DFT results

tetragonal Al2 Co1 La1 Zn1 in No. 123 was studied in HSE, where its calculated E_g equals 0.00 eV.
tetragonal Mo1 Ta2 Zn1 in No. 123 was studied in r2SCAN+SOC, where its calculated E_g equals 0.00 eV.